Computed values

| crystal | case | functional | remark | attacked-Zn Bader charge [e] | net atomic charge of the leaving O from Bader analysis [e] | partial charge (Bader) on the attacking H of the molecule [e] | Bader charge on the transferred H atom [e] |
|---|---|---|---|---|---|---|---|
| InGaZnO4 (amorphous) | reaction Zn-O + H2 → Zn-H + H-O of one molecule with one Zn-O bond, at one 2.06 Å bond picked as typical, with the attacked Zn bonded to 5 O, and the leaving O to 2 Zn and 2 In at angles of 84°, 115° and 138° to the bond, at the transition state | r2SCAN+rVV10 | a learned potential made the glass; reducing the cations instead may be far more favourable | 1.28 | -1.23 | -0.32 | 0.33 |